| Crystal | Symmetry | System | Functional | Remark | Result |
|---|---|---|---|---|---|
| reaction Cu(hfac)2(g) + N2H4(g) → Cu(s) + 2 Hhfac(g) + NHNH(g) | - | Hhfac: hexafluoroacetylacetone (enol), hfac: hexafluoroacetylacetonate | RPBE//rev-vdW-DF2 | this method missed its lab check, putting depositions too far uphill | reaction energy without zero-point or thermal corrections 0.25 eV; Gibbs reaction energy at 200 °C, all gases at 1 bar each -0.78 eV; Gibbs reaction energy at 300 °C, all gases at 1 bar each -0.96 eV; Gibbs reaction energy at 400 °C, all gases at 1 bar each -1.14 eV |
| m-HfO2(-111) fluorinated to 18.3 F per nm² | - | reaction Hf(acnac)3* + F* → Hf vacancy + HfF(acnac)3(g) (acnac = 4-iminopent-2-en-2-olate) at a top Hf atom (originally bonded to 6 F; already out on the surface, 6.3 Å from its lattice site), rebuilt surface, 1.31 nm² simulation cell | r2SCAN+rVV10 | not checked against measurements; crowded by its periodic images; includes a rearrangement of the surface; the surface has many rebuilt forms, and lower ones may exist; the surface is metastable, as it has a lower form | energy change on desorption of the etch product 3.98 eV |
| polar orthorhombic (Pca21) HfO2 with Y on 6.25% of the cation sites and W on 3.12% of the cation sites | - | stress-free, one quasi-random Hf29Y2WO64 cell, single domain, axis 1 the long one and 3 along the polarization as counted from fluorite | HSE06 | not checked against measurements | piezoelectric stress constant e33 -1.37 C/m²; piezoelectric stress constant e31 -2.15 C/m²; piezoelectric stress constant e32 -1.52 C/m²; piezoelectric stress constant e15 -0.33 C/m²; piezoelectric stress constant e24 0.53 C/m² |
| Rh-Al compound RhAl | Pm-3m | niobium diffusion by exchange with a vacancy, substitutional on the Rh site, paired with V_Rh | r2SCAN | not checked against measurements; an upper bound; activation energies built on it missed their lab check | Em (3D) 3.67 eV; E_saddle,max (solute hops) − E_min (solute–vacancy pair) 2.56 eV |
| HCOOH(ads) → COOH(ads) + H(ads) on Ir(211) at a CO precoverage of 9.1 nm⁻² | - | slab area 1.09 × 10⁻¹⁴ cm² per cell | RPBE//rev-vdW-DF2 | not checked against measurements | ΔE of reaction with adsorbates at infinite separation -0.15 eV |
| c-In2O3 | - | (Mo_{In} + Mg_{In}) complex, energetically preferred configuration in each charge state | DD-r2SCAN | the supercell may bias an open shell's anisotropy; not checked against measurements | lowest principal elastic dipole moment at charge +1 and EF = Ev (positive sign: defect expands the lattice) -10.4 eV; intermediate principal component of the defect elastic dipole in charge state +1, Fermi energy at the valence-band maximum, positive for a defect that expands the host -9.0 eV; largest elastic dipole eigenvalue at charge +1, Fermi energy at the valence-band maximum (positive if the lattice expands) -7.0 eV |
| beta-Si3N4 | P63/m | Pb on Si's site, neutral, 1e20 defects/cm³, averaged over directions | HSE06 (partly with r2SCAN force constants) + T-matrix and Boltzmann transport | the same calculation in r2SCAN missed its lab check; this method makes the pure crystal's conductivity far too high | kL (T = 200 K) 64.0 W/(m K); kL (T = 400 K) 46.6 W/(m K); kL (T = 600 K) 36.5 W/(m K) |
| borophosphosilicate glass with three B and two P to 14 Si (modelled as Si28B6P4O75) | - | reaction Si-O + CH3OH → Si-OCH3 + H-O of one molecule with one Si-O bond, at one 1.63 Å bond picked for a low transition state, with the attacked Si bonded to 4 O, and the leaving O to 1 P and 1 Si at an angle of 151° to the bond, at the transition state | r2SCAN+rVV10 | the glass is a bond-switching model | Bader effective charge of the Si being attacked 3.26 e; Bader charge on the leaving O atom -1.52 e; atoms-in-molecules (AIM) net charge of the molecule's oxygen -1.34 e; q_Bader(transferred H) 0.68 e |
| the aqueous cleavage of the Si-O bond of Si(OSiH3)F2-OSiH3 (a cluster model of SiO2) by HF2⁻ | - | 1 further explicit water, etchant at 1 mol/L, associative path | ωB97M-V/SMD//B3LYP-D4 | this method missed its lab check; with so few waters the separated reactants lie too high, so the etchant seems too reactive | Gibbs free energy of the reactant complex relative to the separated reactants at 25 °C 16.4 kJ mol⁻¹; relative Gibbs energy of TS1 (Si-F formation, 25 °C, separated reactants taken as zero) 16.9 kJ mol⁻¹; Gibbs energy change from the separated reactants to the first intermediate (adduct) at 25 °C -1.0 kJ mol⁻¹; ΔG of TS2 vs. separated reactants (Si–O formation, 25 °C) 21.1 kJ mol⁻¹; relative Gibbs energy of the adduct INT2 (25 °C, separated reactants as zero) 21.0 kJ mol⁻¹; ΔG(separated reactants → TS3, 25 °C) for Si–O cleavage coupled with 2 H transfers 35.4 kJ mol⁻¹ |
| plasma-free ALD of Ru metal on Ru(0001) by successive pulses of Ru(CH2CHCHCH2)(CO)3, NH3 and H2 | - | doses: 10 Pa for 2 s then 100 Pa for 10 s then 100 Pa for 10 s, with 5 s purges | a mean-field microkinetic model on rev-vdW-DF2 (worse than guessing on published processes) | this model missed its lab check; the precursor already loosens a ligand as it lands; the model has no sink for the precursor's carbon, so any that stays limits growth; no growth of Ru, with solid C favoured; that may be false, as this functional puts deposition too far uphill | net growth per cycle (GPC) of Ru at 300 °C 0.049 atoms/nm² |
| pristine m-HfO2(001) | - | ordered monolayer of the phosphonic acid C6H2F5O3P (R-PO(OH)2 → RPO3H* + H*, R = pentafluorophenyl, H* on a surface anion), 2-molecule cell, 3.79 molecules/nm² | BEEF-vdW on rev-vdW-DF2 geometries | not checked against measurements; the surface may rebuild to a lower form; protons moved, so the layer isn't quite the equation's product; includes a rearrangement of the surface | ΔE_rxn per molecule (vs uncoated surface + gas, negative if favourable) -2.54 eV |
| decomposition of adsorbed SiH3I to adsorbed SiH3 and adsorbed I on silicon-terminated HfSi(210) (indexed with b < c < a) | - | - | RPBE//rev-vdW-DF2 | not checked against measurements | ΔE of reaction with adsorbates at infinite separation -0.30 eV |